Task: estimate the PET-OMat-S+D3(BJ) (machine-learned potential) result for In5GaPAs5 in P3m1.
Answer: formation energy -0.17 eV/atom

Task: estimate the PBE+D3(BJ) result for ordered MoS1.5Se0.5 in P21/m.
Answer: volume 17.9 Å³/atom

Q: What does rev-vdW-DF2 give for CCaFeO2 in P4/mmm?
A: The density of states within about 0.2 eV of the Fermi level is 0.394 states/eV per atom, the spin polarisation near the Fermi level is -8.10 % and the largest spin moment on one atom is 1.756 μB.

Task: estimate the GGA-PBE result for Al3C3Ti in P63/mmc.
Answer: lattice constant a 3.310 Å, lattice constant c 16.34 Å, density 3.531 g/cm³, mean distance to the nearest neighbour 2.042 Å, shortest distance from Al to its first shell of neighbours 1.911 Å and longest distance from Al to its first shell of neighbours 2.034 Å

Task: estimate the GGA-PBE result for CuO2Pr in R-3m (+2% uniaxial strain along [1-100], other dimensions held).
Answer: magnetic moment 0.50 μB/atom

Task: estimate the HSE06 result for ordered Cd0.5Zn0.5Se0.5Te0.5 in P3m1 (-0.5% biaxial strain in the (0001) plane).
Answer: theoretical band gap 0.44 eV

Task: estimate the GGA-PBE result for LaF3 in Pnma (-1% uniaxial strain along [100]).
Answer: lowest optical phonon at the zone centre (negative if imaginary) 77.87 cm⁻¹

Task: estimate the PBEsol+U result for FeO3Sc in R32 (on the lattice of FeGaO3).
Answer: magnetic moment 0.00 μB/atom